First-principles data

r2SCAN gives interstitial F in amorphous In-Ga-Zn oxide (In:Ga:Zn = 2:2:1) (charge -1, as a fluoride ion, with F bonded to In at 2.13 Å, In at 2.16 Å) (remark: a learned potential made the glass) a highest harmonic wavenumber of the defect's atoms, with the host held of 380 cm-1 and a Bader charge of that F of -0.79 e.